{"compound": "Au2Se3Si", "space_group": "Cmc21", "method": "EV93", "hole effective mass (harmonic mean over directions) [m0]": 0.834}
{"compound": "W6CoPtNi4", "space_group": "Amm2", "system": "-1.5% biaxial strain in the (100) plane", "method": "HSE06", "theoretical band gap [eV]": 0.00}
{"compound": "Pt5W", "space_group": "Amm2", "method": "PET-OMat-S (machine-learned potential)", "E_f [eV per atom]": -0.16}
{"compound": "CIn2N2O2", "space_group": "P63/mmc", "method": "GAM", "E_f [eV per atom]": -0.57}
{"compound": "Al8Ir3Pt2Rh3", "space_group": "Fmm2", "system": "ordered Fmm2 structure with 71% unlike-atom pairs", "method": "r²SCAN", "atomic volume [Å^3/atom]": 13.6}
{"compound": "Ge3IrSr", "space_group": "I4mm", "system": "+1.5% [110] uniaxial strain", "method": "MACE-MPA-0 (machine-learned potential)", "energy relative to the unstrained structure [meV/atom]": 1.103, "uniaxial stress σ (positive in tension) [GPa]": 1.127}
{"compound": "Mn2IrCo2NiAl2", "space_group": "Imma", "method": "r²SCAN", "theoretical band gap [eV]": 0.00}
{"compound": "Co7Hf", "space_group": "P-6m2", "method": "r²SCAN", "atomic volume [Å^3/atom]": 11.8}
{"compound": "PtSi2", "space_group": "Pnnm", "system": "using the PtGe2 cell parameters", "method": "LDA+SOC", "mean density of states in a window of roughly ±0.2 eV centred on E_F [states/eV per atom]": 0.395}
{"compound": "TaV4W5", "space_group": "P4/mmm", "method": "optPBE-vdW", "theoretical band gap [eV]": 0.00}
{"compound": "CrS4Zn2", "space_group": "Ama2", "method": "r²SCAN+rVV10", "mean density of states in a window of roughly ±0.4 eV centred on E_F [states/eV per atom]": 0.339, "spin polarization near E_F [%]": 84.54, "largest atomic spin magnetic moment [μB]": 2.424}
{"compound": "B2Ni4PdPt", "space_group": "Amm2", "system": "biaxial ε_∥ = +0.8%, (001) plane", "method": "optB88-vdW", "mean density of states in a window of roughly ±0.2 eV centred on E_F [states/eV per atom]": 0.644}
{"compound": "P2SiZr6", "space_group": "P-62m", "method": "PBEsol", "E_f [eV per atom]": -1.03}
{"compound": "GePd3", "space_group": "I4/mcm", "system": "at p = 9 GPa", "method": "PBEsol", "unit cell dimension a [angstrom]": 5.315, "length of lattice vector c [angstrom]": 7.893, "D_calc [g/cm³]": 11.68, "average nearest-neighbour interatomic distance [angstrom]": 2.509, "average Pd-site bond length (first coordination sphere) [angstrom]": 2.744}
{"compound": "S3Sb4", "space_group": "R-3m", "method": "vdW-DF-cx", "theoretical band gap [eV]": 0.00}
{"compound": "S8Ta5", "space_group": "C2/m", "system": "at p = 4.5 GPa", "method": "rev-vdW-DF2", "mean density of states in a window of roughly ±0.4 eV centred on E_F [states/eV per atom]": 0.343}